At the HSE06 hybrid DFT level, a Siᵢ center in Al₃GaP₄ (space group P4̄3m) (chemically ordered alloy) (remark: the guest may have taken a host atom's site) shows a shortest Si–P separation, defect charge +4 of 2.25 angstrom.
At the r2SCAN meta-GGA level, interstitial copper at the 30° Shockley partial with an indium core in indium(III) phosphide (InP) (space group F4̄3m) (Burgers vector 1/6⟨112⟩, line along ⟨110⟩, glide plane (111), core structure: glide set, with its core atoms paired along the line, one defect per 16.7 Å of line) (remark: this method missed its lab check in Si; includes the potential of a charged line, which depends on the cell) shows a segregation energy to the dislocation for charge state +1, sign chosen so that positive means attraction of 0.42 eV.